First-principles data

formula & space group & system & theory & result \\
\hline
Ni3Pd5Ag & I4mm & double counting: fixed, bands: pbesol, kelvin: 600 & PBEsol+DMFT at 600 K with a fixed double counting & magnetic-ion PDOS normalized to the total DOS at the poorer DMFT gap edge (0 when the gap is absent or determined by a wide band) 0.00 % \\
NbVSe$_{6}$ & No. 11 & double counting: fixed, bands: pbesol, kelvin: 600 & PBEsol+DMFT at 600 K with a fixed double counting & magnetic-ion PDOS normalized to the total DOS at the poorer DMFT gap edge (0 when the gap is absent or determined by a wide band) 0.00 % \\
Mn$_{3}$Pd & No. 123 & - & PBEsol+DMFT at 600 K with a fixed double counting & magnetic-ion PDOS normalized to the total DOS at the poorer DMFT gap edge (0 when the gap is absent or determined by a wide band) 0.00 %; mean long-time local moment on manganese in dynamical mean-field theory 3.60 μB \\
NbC$_{6}$ & No. 166 & double counting: fixed, bands: pbesol, kelvin: 600 & PBEsol+DMFT at 600 K with a fixed double counting & magnetic-ion PDOS normalized to the total DOS at the poorer DMFT gap edge (0 when the gap is absent or determined by a wide band) 0.00 % \\